DFT results

* PtGeS [P2₁3], carriers: electrons: HSE06 without spin-orbit coupling, at 300 K electron density-of-states effective mass (HSE06 without spin-orbit coupling) 4.75 m_0